Calculated properties

* cubic boron arsenide (F-43m, cubic), tungsten interstitial (W_{i}), uncharged: r2SCAN nearest-neighbor W–B distance 2.14 angstrom, tungsten–boron separation for the 2nd through 4th closest neighboring boron atoms 2.16 angstrom, separation between the tungsten atom and each of its 6 nearest arsenic atoms 2.57 angstrom